Calculated properties

[the RPA on a reaction (on r²SCAN's orbitals, with some energies from r²SCAN)] Fe3NiP2 (space group Pmc2_1) (remark: from its rivals): RPA-calculated mean Li half-cell voltage on discharge to 0.05 V = 0.71 V